{"compound": "Sr4Zn2As2BiSb", "space_group": "Cm", "method": "HSE", "remark": "doubtful: it includes the strain energy of another functional's geometry", "alloy formation enthalpy from the Cmc21 parent compounds Sr2ZnAsBi and Sr2ZnAsSb [meV atom⁻¹]": 0.599}
{"compound": "Al4As3Sb", "space_group": "I-42m", "system": "P substituting for As (site 1 of 2), 1 in 15", "method": "GGA-PBEsol", "substitutional energy [eV]": -0.18}
{"compound": "delta-AuSn", "system": "Mo_Au, substituted fraction x = 1/16", "method": "r²SCAN", "a-axis length [Å]": 4.327, "lattice parameter c [Å]": 5.629, "average distance from the dopant site to its 8 nearest neighbors [Å]": 2.792, "atomic volume change ΔΩ/Ω0 [%]": -0.827}
{"compound": "(100) EuNiGe3 surface", "space_group": "No. 107", "system": "4.3 Å thick film", "method": "r²SCAN", "work function φ [eV]": 4.13}
{"compound": "CdHg3As8", "space_group": "C222", "method": "WC", "remark": "doubtful: it includes the strain energy of another functional's geometry", "alloy formation enthalpy from the I4122 parent compounds CdAs2 and HgAs2 [meV atom⁻¹]": 3.128}
{"compound": "Hf4Zr2MnZn5", "space_group": "No. 8", "method": "HSE12", "D(E) averaged from about 0.4 eV below to about 0.4 eV above EF [states/eV per atom]": 0.314}
{"compound": "SrRu2O6", "space_group": "No. 162", "method": "HSE", "remark": "doubtful: it includes the strain energy of another functional's geometry", "heat of formation [eV/atom]": -1.33}
{"compound": "LaFeAl2O6", "space_group": "No. 146", "system": "neutral V_Al (site 1 of 2), 40-atom simulation cell", "method": "GGA-PBEsol", "remark": "not the ground state; doubtful: the moment doesn't fit the electron count, so bands are partly filled on this k-mesh", "net spin magnetic moment per cell [Bohr magnetons]": 15.43, "maximum site-projected spin moment [Bohr magnetons]": 3.311}
{"compound": "NiSbTe", "space_group": "No. 198", "method": "LDA", "D(E) averaged from about 0.4 eV below to about 0.4 eV above EF [states/eV per atom]": 0.496}
{"compound": "(11-20) Ba2PtSi surface", "space_group": "No. 160", "system": "8.6 Å thick film", "method": "SevenNet-0 (machine-learned potential)", "surface energy γ [J m⁻²]": 0.29}
{"compound": "BaSi2 (barium disilicide)", "space_group": "No. 191", "system": "Zn_Si, substituted fraction x = 1/24", "method": "PET-OMat-S (machine-learned potential)", "substitutional energy [eV]": -0.44}
{"compound": "Ca4MgAg", "space_group": "P4/mmm", "system": "Li substituting for Ag, 1 in 4", "method": "LDA", "D(E) averaged from about 0.4 eV below to about 0.4 eV above EF [states/eV per atom]": 0.954}
{"compound": "alpha′-Ag3In", "system": "Si_In, substituted fraction x = 1/8", "method": "r2SCAN+D3(BJ)-ATM", "remark": "doubtful", "D(E) averaged from about 0.4 eV below to about 0.4 eV above EF [states/eV per atom]": 0.308}
{"compound": "(11-20) AlBNP surface", "space_group": "No. 156", "system": "9.5 Å thick film", "method": "r²SCAN", "IP [eV]": 5.17}
{"compound": "(10-10) TiIrPt surface", "space_group": "No. 194", "system": "11.3 Å thick film", "method": "r2SCAN+D3(BJ)-ATM+SOC", "D(E) averaged from about 0.2 eV below to about 0.2 eV above EF [states/eV per atom]": 0.574}
{"compound": "(010) La2CoPtGe4 surface", "space_group": "No. 38", "system": "4.3 Å thick film", "method": "GGA-PBEsol", "D(E) averaged from about 0.2 eV below to about 0.2 eV above EF [states/eV per atom]": 0.595}
{"compound": "WSSe", "space_group": "P-6m2", "method": "r2SCAN+D3(BJ)", "atomic volume [Å³ per atom]": 19.2}
{"compound": "Rh3Al", "space_group": "No. 127", "system": "neutral V_Rh (13-fold site), 32-atom cell, Al-rich growth conditions", "method": "LDA", "remark": "doubtful: it includes the strain energy of another functional's geometry", "formation energy E_f [eV]": 1.72}
{"compound": "Zn3GeSb4", "space_group": "I-42m", "system": "neutral C interstitial, 32-atom cell, from the pure elements", "method": "HSE", "remark": "doubtful: it includes the strain energy of another functional's geometry", "formation energy E_f [eV]": 2.56}
{"compound": "AgCuZn2", "space_group": "R-3m", "system": "(11-20) surface, 5.5 Å film", "method": "SOGGA", "work function φ [eV]": 4.27}
{"compound": "Ca2ScPd3As4", "space_group": "No. 115", "method": "r²SCAN", "D(E) averaged from about 0.4 eV below to about 0.4 eV above EF [states/eV per atom]": 0.367}
{"compound": "Y2Cu4SnGe3", "space_group": "No. 21", "system": "Pt_Cu (site 3 of 3), substituted fraction x = 1/12", "method": "GGA-PBEsol", "a-axis length [Å]": 5.771, "unit-cell parameter b [Å]": 5.760, "lattice parameter c [Å]": 10.47, "average distance from the dopant site to its 5 nearest neighbors [Å]": 2.584, "atomic volume change ΔΩ/Ω0 [%]": 0.919}
{"compound": "ordered Sc0.625Al0.375N", "space_group": "No. 10", "system": "C_N (site 2 of 4), substituted fraction x = 1/16", "method": "HSE", "computed largest energy gap near the Fermi level [eV]": 0.876, "computed energy gap between occupied and unoccupied states [eV]": 0.000}
{"compound": "In2AlPAs2", "space_group": "No. 156", "system": "Ge_Al (next to 1 As and 3 P), substituted fraction x = 1/8", "method": "HSE", "remark": "doubtful", "net spin magnetic moment per cell [Bohr magnetons]": 0.500, "maximum site-projected spin moment [Bohr magnetons]": 0.083}